Simulation summary

compound & space group & case & observed & theory & bulk modulus K [GPa] \\
\hline
NiRu₅Nb₂ & Pmmm & - & - & PET-OMat-S (machine-learned potential) & 249 \\
Ti₂LaBaS₅ & P4/mmm & - & - & SevenNet-l3i5 (machine-learned potential) & 64 \\
ordered HfGa₀.₇₅Al₀.₂₅ & Pmm2 & - & - & PET-OMat-S (machine-learned potential) & 116 \\
MoW₂Si₂ & P4/mbm & - & - & GGA-PBEsol & 258 \\
C15 Ir₂Sc & - & constrained to the UIr₂ lattice & - & r²SCAN & 172 \\
Au₂BaSi & P6₃/mmc & - & - & MACE-MPA-0 (machine-learned potential) & 51 \\
InRu₄Lu₅ & P4/mmm & - & - & PET-OMat-S (machine-learned potential) & 101 \\
LaLuN2 & P4/mmm & - & - & GGA-PBEsol & 148 \\
ordered Ta₁.₅Nb₀.₅WPt & Pmm2 & - & - & MACE-MPA-0 (machine-learned potential) & 247 \\
Ag₃Cr & Pm3̄m & - & - & GGA-PBEsol & 112 \\
ordered LaLiSi₀.₂₅Ge₀.₇₅ & C2 & - & - & PET-MAD-S 1.6 (machine-learned potential) & 50 \\
NiAgSn6 & R-3 & - & - & GGA-PBEsol & 66 \\
bcc metallic lithium & - & - & bulk modulus 11.6 GPa (isothermal) & DFT-LDA & 16 \\
ordered Sn₀.₅Ge₀.₅Si₂N₄ & Pm & - & - & PET-MAD-S 1.6+D3(BJ) (machine-learned potential) & 186 \\
SnTi₃N & Cmcm & - & - & MACE-MPA-0 (machine-learned potential) & 144 \\
CoZr₂As₂ & P6₃/mmc & - & - & GGA-PBEsol & 151 \\
HfGa₂MgN₄ & P2/m & - & - & PET-MAD-S 1.6 (machine-learned potential) & 220 \\
GaNi₉Sc₂ & P4/mmm & - & - & MACE-MPA-0 (machine-learned potential) & 157 \\
ordered CaZn₂Al₀.₅Ga₁.₅ & C222 & constrained to the Ca₂Zn₄AlSn₃ lattice & - & PET-OMat-S (machine-learned potential) & 23 \\
Co₈Ti₃Sc & R3m & - & - & MACE-MPA-0 (machine-learned potential) & 174 \\
CaBa₂Se₃ & P3̄m1 & - & - & SevenNet-0+D3(BJ) (machine-learned potential) & 42 \\
Co₂TiGe & Pm3̄m & - & - & PET-OMat-S (machine-learned potential) & 158 \\
RhFe₄Ti₅ & P4/mmm & - & - & SevenNet-0 (machine-learned potential) & 180 \\
CuAg₉ & Pmmm & - & - & PET-MAD-S 1.6 (machine-learned potential) & 90 \\